DFT results

formula & case & theory & remark & O(film)–V(electrode) contacts per unit interface area [per nm²] & shortest O(film)–V(electrode) distance [Å] & average O–V contact length (O in the film, V in the electrode) [Å] & Hf(film)–V(electrode) contacts per unit interface area [per nm²] & shortest Hf(film)–V(electrode) distance [Å] & average Hf–V contact length (Hf in the film, V in the electrode) [Å] \\
\hline
Pca2_1 Hf$_{0.5}$Zr$_{0.5}$O$_{2}$(111) ferroelectric capacitor with V(111) electrodes under short-circuit boundary conditions & 6 cation planes thick, ordered alloy, bcc V strained to fit the film, abrupt single-domain model, polarization counted from cubic fluorite, at the interface that the polarization points away from & r2SCAN+rVV10 & not checked against measurements; an electrode reconstructed & 15.5 & 1.93 & 2.04 & 22.1 & 2.78 & 3.50 \\